- La2Ir4GaSi3 (P-4m2): DFT-r2SCAN unit-cell edge length a 4.206 angstrom, unit cell dimension c 10.09 angstrom
- TaVSi (P-62m), neutral Si-on-V antisite, 27-atom cell, from the pure elements: DFT-PBEsol energy of formation 0.8 eV
- CuHf2Bi3 (P-4m2), neutral Bi self-interstitial, pure-element reservoirs, 24-atom supercell: DFT-PBEsol energy of formation 0.7 eV
- InAl3P2As2 (Cm): DFT-r2SCAN ΔHf -0.6 eV/atom
- CoNiAs (P-62m): DFT-r2SCAN density of states within about 0.2 eV of the Fermi energy 0.635 states/eV per atom
- PNF2 (Cmc21), Sn substituting for P, 1 in 8: LAK total spin magnetic moment of the cell 1 μB, maximum local spin moment 0.580 μB
- Mg3MoN4 (C2/m), (110) surface, 11.2 Å film: r2SCAN+D3(BJ) surface formation energy 2.2 J/m^2
- Co8Si (I4/mmm): PBEsol+DMFT largest local d moment surviving at long times in the paramagnet 0.678 μB, largest instantaneous d-shell magnetic moment 1.576 μB
- In6GaAs7 (Cm), Pb-on-In substitution (site 6 of 6), 1/18 substitution: rMS-RPBEl computed energy separation between the highest filled and lowest empty states 0.000 eV
- Sr6TiO8 (Fm-3m): OFR2 computed band gap 3.2 eV
- Ru4Cu3O12 (Im-3), N substituting for O, 1 in 24: r2SCAN+D3(BJ)-ATM density of states within about 0.4 eV of the Fermi energy 0.609 states/eV per atom
- KAsF6 (C2/m): r2SCAN+D4 computed lowest direct band-gap energy E_dir 6.666 eV
- Ba2GeSe4 (P21/m): B1WC computed widest DOS gap near the Fermi level EF 2.459 eV, computed energy separation between the highest filled and lowest empty states 2.459 eV
- Na3Sr3P2Sb (P31m), Si-on-P substitution, 1/6 substitution: HSEsol computed widest DOS gap near the Fermi level EF 0.652 eV, total spin magnetic moment of the cell 1 μB, maximum local spin moment 0.172 μB
- ZrSi2 (C2/c), Na-on-Zr substitution, 1/10 substitution: SCAN+rVV10 density of states within about 0.4 eV of the Fermi energy 0.206 states/eV per atom
- ScSbSeTe2 (C2/m), sheet, 2 layers: HSE06+D3 computed lowest direct band-gap energy E_dir 1.665 eV, hole eff. mass (directional harmonic avg.) 2.622 m0
- Ta3NbCo2Si4 (C2): PET-OMat-S (machine-learned potential) aggregate shear-wave velocity VS 3.563 km/s, Debye temperature ΘD from the average sound velocity 486.9 K
- Ba2AgAuSb2 (P-6m2), Sn-on-Sb substitution (next to 3 Ag), 1/8 substitution: DFT-HSE06 substitution energy E_sub 1.3 eV
- IrIn8O8 (I4/mmm), Pb-on-In substitution (site 2 of 2), 1/16 substitution: DFT-PBEsol (remark: doubtful) substitution energy E_sub -0.1 eV
- Co2PtPd (P4/mmm), (110)-oriented surface, 5.6 Å thick: PBEsol+DMFT computed band gap 0.0 eV
- Ga2SnI6 (R3): DFT (LDA) (remark: doubtful: it includes the strain energy of another functional's geometry) ΔHf -0.8 eV/atom
- RhPt4 (R-3m): PET-OMAD-S (machine-learned potential) elastic constant C44 54.39 GPa, VRH Poisson's ratio 0.380, speed of sound (longitudinal, polycrystalline) 4.260 km/s, aggregate shear-wave velocity VS 1.875 km/s, Debye temperature ΘD from the average sound velocity 257.2 K
- Pd2AgZn (P4/mmm), neutral vacant Ag site, 32-atom host supercell: DFT-r2SCAN mean outward relaxation of the nearest neighbours around the defect -0.026 angstrom, maximum host-atom displacement 0.042 angstrom
- HfZrTi2N4 (P4mm), (110)-oriented surface, 4.4 Å thick: r2SCAN+rVV10 density of states within about 0.2 eV of the Fermi energy 0.456 states/eV per atom
- MgAg5Bi2Se8 (P1), near configuration: SG4 density of states within about 0.4 eV of the Fermi energy 0.525 states/eV per atom
- Rb2VCl3F (Immm), (100)-oriented surface, 8.4 Å thick: r2SCAN+D3(BJ)-ATM (remark: not the ground state) valence band maximum below the vacuum level 2.8 eV
- Chevrel-phase YMo6S8 (R-3), neutral S vacancy (next to 3 Mo and 1 Y), 30-atom cell: DFT-r2SCAN density of states within about 0.4 eV of the Fermi energy 0.347 states/eV per atom
- Pd2Te3 (P-3m1), (10-10)-oriented surface, 10.6 Å thick: DFT-r2SCAN mean nearest-neighbor separation 2.693 angstrom, film thickness (nucleus to nucleus) 9.525 angstrom, shortest interatomic distance 2.662 angstrom
- TlCuMnSe2 (I-4m2), Bi-on-Mn substitution, 1/5 substitution: DFT-HSE06 (remark: not the ground state) substitution energy E_sub 2.8 eV
- HNiOCl (R3m), (010) surface, 6.5 Å film: HISS EA 3.1 eV
- Cd4STe3 (P-4m2), neutral Cd vacancy (next to 2 S and 2 Te), 32-atom cell, from the pure elements: DFT-r2SCAN energy of formation 3.2 eV
- NaBaAgSnSe4 (I-4), (100) surface, 7.4 Å film: DFT-HSE06 EA 3.4 eV